DFT results

* amorphous In-Ga-Zn-O (In:Ga:Zn = 2:1:1), O atom (bonded to 3 In and 1 Ga; 3.12 Å from the defect) at two interstitial H from a split H2 (charge 0; as one H on metal and a hydroxyl; the metals nearest to either H are In at 1.7 Å, Zn at 2.5 Å, Ga at 2.6 Å, In at 2.6 Å and Ga at 3.0 Å): LAK on r2SCAN geometries (remark: such values missed their lab check; a learned potential made the glass; the structure isn't a minimum in HSE06) C_Q(¹⁷O) 2.71 MHz